Q: What does the free ion's multiplets give for tetragonal ScUSi in P4/nmm, No. 129?
A: The effective magnetic moment of the free f ion at 300 K is 3.8 μB.